Computed values

r2SCAN+rVV10 gives Ba(IO3)F [P21/c] a principal component of the electric field gradient at the barium site of -5.36 ×10²¹ V/m², an EFG asymmetry (Ba) of 0.64, a size of the Ba NMR quadrupolar coupling CQ of 30.6 MHz, a max. NQR freq. (Ba) of 16.3 MHz, a principal component of the electric field gradient at the iodine site of -55.9 ×10²¹ V/m² and an EFG asymmetry (I) of 0.06.
r2SCAN gives La5YCu6 [Immm] a Fermi-level DOS projected onto La 5d orbitals (per eV per La atom) of 0.92, a Fermi-level DOS projected onto La 4f orbitals (per eV per La atom) of 0.12, a Fermi-level DOS projected onto Y 4d orbitals (per eV per Y atom) of 0.75 and a Fermi-level DOS projected onto Cu 3d orbitals (per eV per Cu atom) of 0.11.